Computed values

## hexagonal MoZrN$_2$(11$\bar{2}$0) surface [P$\bar{6}$m2], 5.9 Å film
LDA results
work function φ: 4.00 eV

## TiSi (titanium monosilicide), thin film exposing the (010) face, about 7 Å thick, with Cu for the outermost Si
PBE results
work function φ: 4.00 eV

## hexagonal TiZrN$_2$(11$\bar{2}$0) surface [P$\bar{6}$m2], 4.6 Å film
PBE results
work function φ: 3.37 eV

## tetragonal SnAuCu(001) surface [I4/mmm], 19.2 Å film
PBE results
work function φ: 4.45 eV

## fully lithiated graphite (LiC$_6$), (10$\bar{1}$0)-oriented surface, 11.2 Å film
PBE+D3 results
work function φ: 5.54 eV

## orthorhombic AlCuPt(010) surface [Ima2], 13.1 Å film
PBE results
work function φ: 4.68 eV

## Pb (elemental lead), thin film exposing the (001) face, about 7 Å thick, with Bi for the outermost Pb
PBE results
work function φ: 4.50 eV

## CdAl2 [Immm], (100) surface, 13.0 Å film
RPBE results
work function φ: 3.61 eV

## InP (indium monophosphide), thin film exposing the (110) face, about 8 Å thick, with Ga for the outermost In
PBE results
work function φ: 5.18 eV

## W [Im-3m], (111) surface, 4.6 Å film
r²SCAN results
work function φ: 3.98 eV
experiment: work function = 4.6 eV ((111) face, clean substrate before CO adsorption)

## hexagonal ZrHf(11$\bar{2}$0) surface [P$\bar{6}$m2], 6.3 Å film
PBEsol results
work function φ: 3.20 eV

## tetragonal Al$_4$Pt(110) surface [I4/m], 4.4 Å film
PBE results
work function φ: 4.47 eV